DFT results

At the BLYP level, the (100) surface plane of Ca-Ti-Ir compound CaTi₂Ir₂ (No. 139) (8.4 Å film) shows a workfunction of 2.52 eV.
According to optB86b-vdW, the (100) surface of Mg2CdS2Se (Cmc21) (6.2 Å film) (remark: doubtful: it includes the strain energy of another functional's geometry) has an E_surf of 0.70 J/m^2.